Within r²SCAN ΔSCF, an In atom (with a share of the trapped electrons; neighbours O at 2.15, 2.25, 2.29 and 2.31 Å; nearest metal Zn at 2.88 Å; 2.98 Å from the defect) at interstitial H (charge -1; as a hydroxyl; nearest metals Zn at 2.3 Å, Ga at 2.3 Å, Ga at 2.5 Å, Ga at 2.6 Å and Zn at 2.9 Å) in a-InGaZnO<sub>4</sub> (remark: not checked against measurements; a learned potential made the glass; it may ionize in a larger cell; metals trap two of the electrons, and in HSE06 such forms are almost never as stable as charge +1; without the cell's charged background, about 0.2 eV higher per unit of positive charge) is found to have an In 3d XPS binding energy shift vs. the mean over In atoms in the defect-free film of -0.91 eV.
The F<sub>O</sub>-C<sub>O</sub> associate in c-In<sub>2</sub>O<sub>3</sub> (charge -1, atom: In with 1 C at 2.12 Å, 4 O at 2.12 to 2.32 Å and 1 F at 2.66 Å, 2.1 Å from the defect) was studied in HSE06 ΔSCF on r²SCAN geometries (remark: such values missed their lab check, which had only other elements), where its ΔE<sub>B</sub>(In 3d) relative to the same site in the perfect lattice equals -0.93 eV and its In 3d XPS chemical shift vs. the mean of all indium sites in the defect-free crystal equals -0.91 eV.